ThCr2B6 (space group Immm) was studied in rVV10, where its density of states within about 0.4 eV of the Fermi level equals 0.420 states/eV per atom.

Within DFT-PBE, the (001) face of galena (PbS) (11.8 Å film) is found to have a surface energy of 0.2 J/m².

Within PET-OMat-S (machine-learned potential), Si4Sn3Ge (space group Fmm2) is found to have an energy of formation of 0.1 eV per atom.

Within DFT-PBEsol, VTaO$_{5}$ (space group P1) is found to have a density of 5.747 g/cm³, a mean distance to the nearest neighbour of 1.784 Å and a mean distance from Ta to its 6 nearest neighbours of 1.979 Å.

Within SevenNet-0 (machine-learned potential), Ga$_{4}$YLi (space group P$\bar{6}$m2) is found to have an energy of formation of -0.5 eV per atom.

As measured, AgI (wurtzite, P63mc) has a band gap of 2.8 eV (300 K). NaCl-type AgI was studied in PBE0@PBE, where its computed smallest direct gap equals 4.291 eV.

Within rSCAN, InGaSSe (space group R3m) (remark: doubtful: it includes the strain energy of another functional's geometry) is found to have an energy of formation of -0.7 eV per atom.

In experiments on the (110) surface of AlSb (F-43m), the ionisation energy is 5.15 eV (single crystal, (110) face, photoelectric threshold). Within HSE06@PBE, zinc-blende AlSb(110) surface (13.2 Å film) is found to have an ionization potential of 5.2 eV.